Compound & Symmetry & System & Theory & Remark & Result \\
\hline
single hydrogen atom at an oxygen vacancy site in amorphous In-Ga-Zn oxide, cation ratio In:Ga:Zn = 4:1:1 & - & averaged over sites & HISS + transition-state theory with r2SCAN prefactors & a learned potential made the glass; not checked against measurements; in r2SCAN it would probably ionise first at some sites & base-10 logarithm of the transition-state-theory rate (per second) of the lowest-barrier H hop between metal neighbors, q = +1, 100 °C -9.4; base-10 logarithm of the transition-state-theory rate (per second) of the lowest-barrier H hop between metal neighbors, q = +1, 250 °C -2.8; base-10 logarithm of the transition-state-theory rate (per second) of the lowest-barrier H hop between metal neighbors, q = +1, 400 °C 0.8 \\
Ge on Mo's site in free-standing monolayer 2H-MoTe2 & - & - & r2SCAN+rVV10 & such values missed their lab check & (+1/0) defect level above the top of the valence band -0.01 eV; (+1/0) defect level below the bottom of the conduction band 1.18 eV; vacuum-aligned ε(+1/0) -5.09 eV; (0/-1) defect level above the top of the valence band 0.69 eV; (0/-1) defect level below the bottom of the conduction band 0.48 eV; vacuum-aligned ε(0/-1) -4.39 eV \\
SiH(NMe2)3 adsorbed on fluorinated monoclinic HfO2(001), with 7.6 bridging F per nm² & - & adsorbed without dissociation, 0.95/nm² & ωB97M-V//r2SCAN+rVV10 & not checked against measurements; partly dissociated, with a bond stretched by over 18%; one of several forms of this termination; the surface is metastable, as it has a lower form & adsorption energy, negative when adsorption is favourable -1.98 eV \\
the gas-phase reaction TiCl4(NMe3) → TiCl4 + NMe3 & - & - & ωB97M-V//PBE0-D3(BJ) & not checked against measurements & enthalpy of bond dissociation at 298 K 69.1 kJ mol⁻¹; free energy change ΔG for the reaction at 298 K, 1 bar 18 kJ mol⁻¹; free energy change ΔG for the reaction at 500 K, 1 bar -18 kJ mol⁻¹; free energy change ΔG for the reaction at 700 K, 1 bar -53 kJ mol⁻¹ \\
amorphous Ga-Zn oxide (Ga:Zn = 1:1) & - & O atom (bonded to 2 Ga and 1 Zn; 3.18 Å from the defect) at an O vacancy holding one H (charge +1; as H on metal; the missing O was bonded to 3 Ga; nearest metals Ga at 1.7 Å, Ga at 2.0 Å, Ga at 2.7 Å, Zn at 3.2 Å and Zn at 3.2 Å) & HSE06 on r2SCAN geometries & such values missed their lab check; a learned potential made the glass & ¹⁷O quadrupolar coupling constant C_Q 4.94 MHz \\
non-crystalline Ga-Zn oxide of metal composition Ga:Zn = 5:1 & - & Ga atom (bonded to 4 O; 3.01 Å from the defect) at interstitial H (charge -1; as a hydroxyl; nearest metals Ga at 2.3 Å, Ga at 2.4 Å, Ga at 2.4 Å, Ga at 2.9 Å and Ga at 3.0 Å) & HSE06 on r2SCAN geometries & such values missed their lab check; a learned potential made the glass; metals trap two of the electrons, and in HSE06 such forms are almost never as stable as charge +1 & ⁷¹Ga NMR quadrupolar coupling parameter C_Q 35.9 MHz \\
clean tungsten (110) surface & - & phenol adsorbed, surface cell area 1.13 nm² & optB88-vdW//r2SCAN+rVV10 & not checked against measurements & molecular adsorption energy, E(surface + molecule) − E(surface) − E(molecule) -2.39 eV \\
the reaction AlH(Me-amd)* → AlH* + Me-amd* on Ni(111) & - & Me-amd: N,N'-dimethylacetamidinate & rev-vdW-DF2 & this method puts whole depositions too far uphill & reaction energy for separately adsorbed reactants and products 0.28 eV \\
bare, unpassivated (110) InP & - & C atom (bonded to H and 2 C) of intact adsorbed acetylacetone (enol), coverage = 0.68/nm2 & r2SCAN ΔSCF on r2SCAN+rVV10 geometries & not checked against measurements; less sure, as electrons probably drifted into a level that the hole pulls down & ΔE$_B$(C 1s) relative to gas-phase acacH (C bonded to H and 2 C) -0.22 eV; final-state (screening) part of the C 1s shift (relative to C bonded to H and 2 C in gaseous Hacac) -1.58 eV \\
Sc$_2$Rh$_5$GaB$_2$ & P4/mbm & r2SCAN-optimized geometry & r2SCAN with spin–orbit coupling & - & ρ₀λ product along a (constant mean free path approximation) 42.8 ×10⁻¹⁶ Ω m²; ρ₀λ product along c (constant mean free path approximation) 18.1 ×10⁻¹⁶ Ω m²; resistivity × mean free path (constant MFP, based on direction-averaged conductivity) 29.4 ×10⁻¹⁶ Ω m² \\
a 6-atom Au cluster on Si(111), with one CH3 on each top Si atom & - & unreacted with the surface & rev-vdW-DF2 & the same calculation in r2SCAN+rVV10 missed its lab check & energy of the heaped or upright form less the flat-lying form 0.12 eV \\
Ga substituting for Se in free-standing monolayer 2H-WSe$_2$ & - & - & HSE & the spin is unsure; such sites, shapes and spins missed their lab check & total spin moment, charge state 0 1 μ_B \\
H-covered AlN(0001)-2×2 with N adatoms & - & reaction In(CH3)3(g) + H* → In(CH3)2* + CH4(g) (exchange with a surface group; the molecule's C atom bonds to the surface group's H atom, and the rest of the molecule stays on the surface) at a surface N adatom, 1.00 nm² cell & rev-vdW-DF2//r2SCAN+rVV10 & not checked against measurements & adsorption energy of the reactant before it reacts (negative values mean binding) -0.91 eV; reaction energy from separated reactants to separated products -0.86 eV; pre-desorption reaction energy, from separated reactants to adsorbed products -0.98 eV; energy required to desorb the gaseous product 0.13 eV \\
low quartz (SiO$_2$) & - & silver at an interstitial site, charge +2, spin 1/2, about C2 symmetry, nucleus: Si with 4 O at 1.58 to 1.69 Å, 2.89 Å from the atom with the most spin, mean of 2 alike & r2SCAN on HSE06 geometries & - & Voronoi spin population of the atom -0.001 electrons \\
the gas-phase dissociative ionization e⁻ + Se(OH)2 → Se(OH) + OH⁺ + 2 e⁻ & - & - & B2GP-PLYP-D3(BJ)//ωB97X-D3(BJ) & not checked against measurements & thermodynamic threshold (T = 0 K) 15.74 eV \\
aqueous-phase scission of the silicon–germanium bond in SiH(OH)$_2$-GeH$_3$ (a molecular model for SiGe) by the F⁻ ion & - & microsolvated by 3 extra waters, 1 mol/L etchant, associative route & LC-ωPBE-D3(BJ)/SMD//B3LYP-D4 & this method missed its lab check; the change with temperature is unreliable; ωB97M-V's barriers for Ge and SiGe are far above those from measured etch rates & log₁₀(k$_{TST}$/s⁻¹) per bond (80 °C, [etchant] = 1 M) 3.7 \\
gas-phase reaction Si(NH2)2(NMe2)2 → Si(NH2)(NMe2)2 + NH2 & - & - & PBE0-D3(BJ) & - & Si-L bond length in the reactant (L = leaving ligand, bound through N) 1.723 Å; sum of Wiberg-Mayer bond orders to the leaving ligand 0.84; relaxed bond stiffness (inverse compliance) of the bond being cleaved 377 N/m; Bader charge of the leaving ligand in the reactant -0.78 e; vertical electronic dissociation energy (unrelaxed fragments) 474 kJ mol⁻¹ \\
CoSi$_2$ & Fm-3m & cobalt-site palladium & r²SCAN & - & point-defect relaxation volume from a 192-site supercell calculation 8.6 Å^3; distance from the point-defect atom to the closest silicon atom 2.45 Å; Bader net charge of the palladium atom forming the defect -1.47 e \\
an adlayer of NH on Si-terminated hexagonal MoSi2(10-11) & - & 1.07 nm² cell & RPBE//rev-vdW-DF2 & not checked against measurements; the surface itself rearranges; lies above a mixture of thinner and denser layers in rev-vdW-DF2 & integral formation energy per adsorbate at 14.1 nm⁻², NH$_3$(g)/H$_2$(g) references 0.15 eV \\
the gas-phase oxidative addition Pt(CH2CHCH2)2 + Si2H6 → Pt(CH2CHCH2)2(SiH3)2 & - & - & ωB97X-D3(BJ) & - & reaction entropy change ΔS at 298 K and a pressure of 1 bar -163.5 J/(mol K); zero-point energy correction to the reaction enthalpy 9.7 kJ mol⁻¹ \\
XeF$_2$ on the Ge(100)-(2×1):H surface, one H on every dimer atom & - & adsorbed without dissociation, 0.78/nm² & rev-vdW-DF2//r2SCAN+rVV10 & not checked against measurements; at best metastable, as a reacted form is lower in r2SCAN+rVV10 & adsorption energy, negative when adsorption is favourable -0.18 eV \\
β-Ga2O3 & C2/m & interstitial Mn, in the lowest form on its migration path & HSE & a rival form or path lies close; the supercell may bias an open shell's anisotropy; not checked against measurements & minimum eigenvalue of the elastic dipole tensor P(q = +3), electron chemical potential at the VBM (positive for a defect that expands the host) 15.7 eV; intermediate principal value of the elastic dipole tensor (positive = expansive) for charge state +3, Fermi level at the VBM 18.9 eV; largest principal elastic dipole component, q = +3, Fermi level referenced to and set at the VBM (positive sign for lattice dilation) 22.3 eV \\
perovskite SrTiO3 with 1 Zn for Ti and 2 Nb for Ti in 4 formula units & - & lowest arrangement found, stress-free, space group P1, pseudocubic axes a ≤ b ≤ c & DFT-LDA & not checked against measurements; the cell is polar, so this may be a frozen ferroelectric's response; omits the quantum motion that keeps real SrTiO3 non-polar; includes local shifts around the defects & ionic polarisation using formal charges 6.8 μC/cm² \\
α-Al$_2$O$_3$ & - & oxygen-site phosphorus, charge -1, atom: O with 4 Al at 1.79 to 2.16 Å, 2.8 Å from the defect & PBEsol ΔSCF on r2SCAN geometries & such values missed their lab check & O 1s core-level shift relative to the perfect crystal -1.09 eV \\
cubic diamond (C) & - & hydrogen at an interstitial site complexed with an aluminum substitutional, global-minimum configuration found for each charge state & HSE & the pair may not be bound & Fermi level above E$_V$ at which the stable charge state changes between 0 and -1, for a hydrostatic volume change of -1.5% 4.651 eV; Fermi level above E$_V$ at which the stable charge state changes between 0 and -1, for a hydrostatic volume change of +1.5% 4.400 eV; charge transition level ε(0/-1) relative to the VBM at -2% biaxial strain in the (001) plane, most favorable defect orientation 4.586 eV; charge transition level ε(0/-1) relative to the VBM at +2% biaxial strain in the (001) plane, most favorable defect orientation 3.935 eV; (0/-1) charge transition level above the VBM at -1% strain under uniaxial stress along [110], most favorable defect orientation 4.561 eV; (0/-1) charge transition level above the VBM at +1% strain under uniaxial stress along [110], most favorable defect orientation 4.305 eV \\
gas-phase reaction Te(NMe2)2 → TeH(NMe2) + MeN=CH2 & - & - & r2SCAN-D4//PBE0-D3(BJ) & not checked against measurements & one-step activation enthalpy at 298 K 155.1 kJ mol⁻¹ \\
zinc-blende GaAs & F-43m & Cl on As's site, charge +2, no free-carrier scattering, 1e20 defects/cm³ & PBEsol (partly with r2SCAN force constants) + T-matrix and Boltzmann transport & the same calculation in r2SCAN missed its lab check on dopants that give free carriers; the defect's scattering is probably a little low & phonon thermal conductivity at 200 K 24.4 W/m·K; phonon thermal conductivity at 400 K 14.4 W/m·K; phonon thermal conductivity at 600 K 10.2 W/m·K \\
O-vacancy defect near the interface of an amorphous Al$_2$O$_3$ film on amorphous InGa$_3$Zn$_2$O$_8$ & - & 4.9 Å into the amorphous InGa3Zn2O8 from interface 1, total charge +2, reaction: H in the O vacancy + H on a nearby anion → the vacancy + H2 & HSE06 + transition-state theory with a kT/h prefactor & one path at one site in one model; not checked against measurements & order of magnitude, log10(k/s⁻¹), of the forward rate with zero-point vibrational energy correction at 125 °C 0.5; order of magnitude, log10(k/s⁻¹), of the forward rate with zero-point vibrational energy correction at 400 °C 5.8 \\
free-standing slab model of the anatase (I41/amd) TiO$_2$ (001) surface containing 2 cation layers & - & no adsorbates & one-shot HSE06 on r2SCAN+rVV10 orbitals and geometries & not checked against measurements & E$_{surf}$ (mean of both faces) 1.04 J/m² \\
hydrogen abstraction from Ti(CH$_3$CH(CH$_2$)CH$_3$)Br$_3$* by the Al-terminated Al$_3$Ti(110) surface to form Ti(CH$_3$C(CH$_2$)CH$_3$)Br$_3$* and H* & - & - & optB88-vdW//rev-vdW-DF2 & the same calculation in rev-vdW-DF2 missed its lab check; further bonds break past the saddle & activation energy (E$_a$) relative to the adsorbed reactant state 0.77 eV \\
Hf$_{0.5}$Zr$_{0.5}$O$_2$ (polar orthorhombic Pca2₁) doped with Sr on 3.12% of the cation sublattice and charge-balanced by vacancies on 1.56% of O sites & - & zero external stress, random alloy modelled by one Zr$_{16}$Hf$_{15}$SrO$_{63}$ SQS & r2SCAN+rVV10 & not checked against measurements & mean high-frequency relative permittivity 4.84 \\
CsCl-type RhAl(110) / 4 atomic planes of hcp Ru(0001) / CsCl-type RhAl(110) junction & - & bottom-up layer order, 5:10:5 surface-cell ratio, up to 3.3% applied strain, close-packed rows parallel & r²SCAN & an idealized interface & areal net Bader charge density of the lower RhAl slab 3.4 e/nm²; areal Bader charge density of the Ru -6.8 e/nm²; net Bader charge per unit area on the top RhAl 3.4 e/nm² \\